First-principles data

compound; space group; method; elastic Debye temperature [K]
Sr3PbS4; P4/mmm; PBEsol; 292.8